DFT results

According to HSE06@PBE, SnSiO4 (Cc) (-1.2% uniaxial strain along [010]) has a calculated lowest direct bandgap of 5.117 eV.